Simulation summary

Crystal, Space group, Case, Theory, Theoretical band-gap energy [eV]
LiRuO3, Pmmm, on the lattice of RuAgO3, PBEsol, 0.0
MAX-phase GaTi2N, -, -, MS2, 0.0
Li2Ga2Se3Te, C2, +2% biaxial strain in the (010) plane, optB88-vdW, 1.9
K2Li2ThO4, C2/m, -0.75% biaxial strain in the (001) plane, HSE06, 4.6
HfAg2Cs2Se4, C222, -, HSE06, 2.7
Co4NbTa3Ge4, P-43m, -0.5% uniaxial strain along [110], rVV10, 1.2
YPtSn, P63mc, -, HSE06, 0.0
Au4MnZr, C2/m, -, HSE06, 0.0